r2SCAN + one-dimensional multiphonon theory with HSE06 coupling gives Sc on Zn's site in zinc-blende ZnS (F-43m) (net spin 0 μB at charge +1 and 1 μB at charge 0) (remark: other routes probably dominate; such values missed their lab check badly, and real capture can be far faster) a direct nonradiative multiphonon electron capture cross section at T = 300 K, initial charge state +1 of 2.9e-20 cm². r2SCAN+rVV10 gives a top Sn atom (originally bonded to 5 O) carrying 2 OiPr (the surface has 2 H on its O atoms) on bare r-SnO2(110) (r = rutile) (1.29 nm² cell) (remark: a state may be metastable; sensitive to the slab's thickness) a QTAIM charge of the Sn atom of 2.50 e, a total Bader charge on the ligands of -1.17 e, a Sn atom outward displacement of 1.15 Å, a shortest Sn–surface bond length of 2.04 Å and a Nb(Sn–surface), remaining of 4. RPBE gives an ordered alloy with W substituting for 1 of 16 Ru atoms in Ru (P63/mmc, No. 194) (neutral Ru15W cell of symmetry P-6m2, in tension along [0001], other stresses relaxed) (remark: not checked against measurements; earlier instabilities weren't tested; the pure host has one before its peak) a tensile σ_ideal (first true-stress peak) of 40.9 GPa, an ε_eng at peak tensile stress of 11.9 % and a relative change in theoretical tensile strength σth vs. the pure host of 2.8 %. LAK on r2SCAN geometries gives an O atom (bonded to 4 Zn; 2.56 Å from the defect) at an O vacancy holding two H (charge 0; as two H on metals; the missing O was bonded to 1 Ga and 3 Zn; nearest metals Ga at 1.6 Å, Zn at 2.1 Å, Zn at 2.2 Å, Zn at 3.0 Å and Zn at 3.5 Å) in amorphous Ga-Zn-O with Ga:Zn = 1:5 (remark: such values missed their lab check; a learned potential made the glass; includes a lasting rearrangement of the glass) an electric quadrupole coupling constant C_Q of the O-17 nucleus of -2.07 MHz.